Within HSE06, tetragonal GaLi3Te4 [I-42m] is found to have a near-Fermi-level density of states (DOS, window half-width ≈ 0.2 eV) of 0.329 states/eV per atom.

Within vdW-DF3-opt2, orthorhombic Ni4ZrHfSi4 [Cmmm] is found to have a near-Fermi-level density of states (DOS, window half-width ≈ 0.2 eV) of 0.584 states/eV per atom.

Within HISS, tetragonal AlPt4CoRu2 [P4/mmm] (cell parameters taken from Ru2CoPt4Cu) is found to have a near-Fermi-level density of states (DOS, window half-width ≈ 0.2 eV) of 0.362 states/eV per atom, a spin polarization near the Fermi level of 22.17 % and a largest single-site spin moment (m_max) of 2.635 Bohr magnetons.

Within HSE06, tetragonal IrMn4Ta5 [P4/mmm] (uniaxial strain ε = -1.2% along [110]) is found to have a near-Fermi-level density of states (DOS, window half-width ≈ 0.2 eV) of 0.341 states/eV per atom.